Calculated properties

Compound & Case & Method & Remark & Result \\
\hline
amorphous In-Zn oxide (In:Zn = 1:1) & O atom (bonded to 2 In and 1 Zn; 2.89 Å from the defect) at an O vacancy holding one H (charge +1; as H on metal; the missing O was bonded to 2 In and 1 Zn; nearest metals In at 2.0 Å, Zn at 2.1 Å, In at 2.2 Å, In at 3.1 Å and Zn at 3.7 Å) & LAK on r2SCAN geometries & such values missed their lab check; a learned potential made the glass & ¹⁷O QCC (C_Q) 5.52 MHz \\
gas-phase dissociative ionization e⁻ + HfCpF2 → HfCpF⁺ + F + 2 e⁻ & - & CCSD(T)//ωB97X-D3(BJ) & not checked against measurements & thermodynamic energy threshold E$_{thr}$ at 0 K 13.30 eV \\
unsupported (111) nanosheet comprising 5 cationic layers of m-Hf$_{0.5}$Zr$_{0.5}$O$_{2}$ (P21/c) & 6 H$_{2}$O adsorbed on each side of the slab per 49 Å² cell, alternating Hf and Zr cation planes & r2SCAN+rVV10 & not checked against measurements; some molecules are loosely bound and turn easily; sensitive to the arrangement of H & average bond length of 3-fold coordinated O at the surface with the higher vacuum level 2.11 angstrom; mean net atomic charge from Bader analysis for oxygen bonded to 3 cations at the surface with the higher vacuum energy level -1.31 e; average bond length of 4-fold coordinated O at the surface with the higher vacuum level 2.18 angstrom; mean net atomic charge from Bader analysis for oxygen bonded to 4 cations at the surface with the higher vacuum energy level -1.35 e; mean d(cation–OH) for OH bonded to 1 cation on the face with higher E$_{vac}$ 2.16 angstrom; mean Bader charge on OH coordinated to 1 cation on the higher-vacuum-level side -0.69 e \\
e + ScI$_{2}$(OH) → I + ScI(OH)+ + 2e (dissociative ionization, gas phase) & - & CCSD(T)//ωB97X-D3(BJ) & not checked against measurements & thermodynamic energy threshold E$_{thr}$ at 0 K 10.32 eV \\